Calculated properties

Y₂CoRu₂ (Immm) was studied in HSE12, where its magnetic moment per atom equals 0.4 μ_B/atom.
Within DFT-r2SCAN, Co₄PdCu (Cm) is found to have a magnetic moment per atom of 1.3 μ_B/atom.
Within DFT-PBEsol, LaMnSbO₆ (P312) ((0001) plane strained biaxially by -1%) is found to have a magnetic moment per atom of 0.3 μ_B/atom.
Within SOGGA, Hf₂CrSi₂ (C2/m) is found to have a magnetic moment per atom of 0.2 μ_B/atom.
Within DFT-r2SCAN, Rb₂MoOCl₅ (I4mm) ((110) plane strained biaxially by +2%) is found to have a magnetic moment per atom of 0.1 μ_B/atom.
Within DFT-HSE06, IrCo₂GeSi₂ (Amm2) (remark: doubtful: it relaxed to a cell whose proportions differ from the given one's by over 8%) is found to have a magnetic moment per atom of 0.4 μ_B/atom.
CdVF₆ (Fm-3m) (collinear AFM, moments changing sign from one (001) plane to the next) was studied in DFT-r2SCAN, where its magnetic moment per atom equals 0.0 μ_B/atom.
Co (cobalt) (Fm-3m) (under uniaxial strain of -3% in the [001] direction, other dimensions fixed) was studied in PBEsol+SOC, where its magnetic moment per atom equals 1.6 μ_B/atom. In the lab, unstrained Co (fcc, Fm-3m) shows a saturation moment per atom of 1.7 μB (approximate value).
Y6IrO12 (R-3) (+4.5% uniaxial strain along [0001]) was studied in optPBE-vdW, where its magnetic moment per atom equals 0.2 μ_B/atom.
Cr₇Ir (P4/mmm) was studied in MGGAC (remark: doubtful), where its magnetic moment per atom equals 0.3 μ_B/atom.
Within DFT-r2SCAN, HfFe₂ (Fd-3m) (parallel spin configuration) is found to have a magnetic moment per atom of 1.2 μ_B/atom. In the lab, HfFe2 (MgCu2 type, Fd-3m) shows a saturation moment per atom of 0.973 μB.
Within DFT-r2SCAN, HfZrCr₆N₈ (Fmmm) (using the HfZrTi₆N₈ cell parameters) is found to have a magnetic moment per atom of 1.1 μ_B/atom.